First-principles data

Crystal; Symmetry; Theory; Remark; Formation energy [eV per atom]
PtCr5; Cmmm; DFT (PBEsol); doubtful; 0.07
Cd2Si2P3As; C2; DFT (PBEsol); -; -0.18
HfBi2SrO6; R3; DFT (PBEsol); -; -2.26
PbSnSTe; P2/m; DFT (PBEsol); -; -0.40
ScZrRuZn; F-43m; DFT (PBEsol); -; -0.43
ScLuYb6O2; Fm-3m; HSE06 hybrid DFT; -; -0.86
CuPtZr4; Cmmm; AM05; doubtful: it includes the strain energy of another functional's geometry; -0.41
InZr3C; Pm-3m; r2SCAN+rVV10; -; -0.68